Simulation summary

amorphous Ga-Zn oxide (Ga:Zn = 1:2), Zn atom (bonded to 4 O; 3.34 Å from the defect) at an O vacancy (charge 0; the missing O was bonded to 1 Ga and 2 Zn; nearest metals Zn at 1.6 Å, Zn at 1.6 Å, Ga at 1.6 Å, Zn at 3.3 Å and Zn at 3.4 Å)
functional: r²SCAN
remark: such values missed their lab check; a learned potential made the glass
⁶⁷Zn quadrupole coupling constant (C_Q): 15.3 MHz
quadrupolar asymmetry: 0.68